When CoCuBrCl<sub>3</sub> (space group P1) is calculated with r2SCAN+U+rVV10, the quadrupole coupling size (Co) is 26.3 MHz, the highest NQR line (Co) is 5.59 MHz, the field gradient Vzz (Br) is -25.4 ×10²¹ V/m², the field gradient's asymmetry (Br) is 0.85, the quadrupole coupling size (Br) is 190 MHz and the highest NQR line (Br) is 106 MHz.

When Pt<sub>5</sub>RhMg<sub>2</sub> (space group Pbam) is calculated with r2SCAN, the resistivity times mean free path along worst axis is 8.27 ×10⁻¹⁶ Ω m².

We ran r2SCAN on Ca<sub>5</sub>B<sub>3</sub>N<sub>6</sub> (space group Im-3m) and found that its mean Bader basin volume (Ca) is 12.9 Å³, its mean Bader basin volume (B) is 3.7 Å³ and its mean Bader basin volume (N) is 20.4 Å³.

When Sc4MgRh2Pd (space group R-3m) is calculated with r2SCAN, the mean Bader basin volume (Sc) is 11.4 Å³, the mean Bader basin volume (Mg) is 7.6 Å³, the mean Bader basin volume (Rh) is 33.3 Å³ and the mean Bader basin volume (Pd) is 24.4 Å³.